First-principles data

Zr$_2$TiS$_2$Se$_4$ in No. 156, Ta-for-Zr substitution (Ta$_\text{Zr}$) (next to 6 Se), substitution level 1/8 / rVV10 / substitution energy E$_{sub}$: 1.67 eV